Calculated properties

NaCl-type CsBr / r2SCAN / mean electron effective mass: 0.39 electron masses